Task: estimate the r²SCAN+U result for Al9CrO12(BO3)2 (P1).
Answer: conduction-band density-of-states effective mass 7.3 m0, effective density of states in the conduction band at 300 K 5e+20 cm⁻³, CB1–CB2 separation within the CBM spin channel 0.15 eV, opposite-spin CB edge relative to the overall CB minimum 0.41 eV, effective mass of holes 13 m0 and m_h* (DOS) 7.3 m0

Task: estimate the DFT (r2SCAN) result for Cs2Na2B10O17 (C2/c).
Answer: conduction-band density-of-states effective mass 0.62 m0, effective density of states in the conduction band at 300 K 1.2e+19 cm⁻³, gap to the next-higher conduction band 0.88 eV, effective mass of holes 5.5 m0, m_h* (DOS) 5.3 m0 and N_v at 300 K 3e+20 cm⁻³

Q: What does DFT (r2SCAN) give for CaMnOS (Pnma)?
A: The conduction-band density-of-states effective mass is 1.8 m0, the effective density of states in the conduction band at 300 K is 5.9e+19 cm⁻³, the CB1–CB2 separation within the CBM spin channel is 0.00 eV, the effective mass of holes is 3.5 m0, the m_h* (DOS) is 7.4 m0 and the N_v at 300 K is 5.1e+20 cm⁻³.

Task: estimate the r²SCAN+rVV10 result for Cs4H2BrF (Imma).
Answer: conduction-band density-of-states effective mass 1.4 m0, effective density of states in the conduction band at 300 K 4.3e+19 cm⁻³, gap to the next-higher conduction band 0.09 eV, effective mass of holes 14 m0, m_h* (DOS) 12 m0 and N_v at 300 K 1.1e+21 cm⁻³

Q: What does r²SCAN+rVV10 give for C12H8BrCuN2 (P-1)?
A: The conduction-band density-of-states effective mass is 8.4 m0, the effective density of states in the conduction band at 300 K is 6.1e+20 cm⁻³, the gap to the next-higher conduction band is 0.00 eV, the effective mass of holes is 7.6 m0, the m_h* (DOS) is 7.0 m0 and the N_v at 300 K is 4.6e+20 cm⁻³.

Q: What does DFT (r2SCAN) give for CaCu2O4 (Pbcm)?
A: The conduction-band density-of-states effective mass is 2.8 m0, the effective density of states in the conduction band at 300 K is 1.2e+20 cm⁻³, the gap to the next-higher conduction band is 0.19 eV, the effective mass of holes is 5.8 m0, the m_h* (DOS) is 9.5 m0 and the N_v at 300 K is 7.4e+20 cm⁻³.

Task: estimate the DFT (r2SCAN) result for Ce2ZrSe5 (Pnma).
Answer: conduction-band density-of-states effective mass 0.71 m0, effective density of states in the conduction band at 300 K 1.5e+19 cm⁻³, CB1–CB2 separation within the CBM spin channel 0.11 eV, opposite-spin CB edge relative to the overall CB minimum 0.27 eV, effective mass of holes 16 m0 and m_h* (DOS) 6.6 m0

Task: estimate the r²SCAN+rVV10 result for C8H6F8N4O8 (P2_1/c).
Answer: conduction-band density-of-states effective mass 12 m0, effective density of states in the conduction band at 300 K 1.1e+21 cm⁻³, gap to the next-higher conduction band 0.00 eV, effective mass of holes 8.1 m0, m_h* (DOS) 17 m0 and N_v at 300 K 1.8e+21 cm⁻³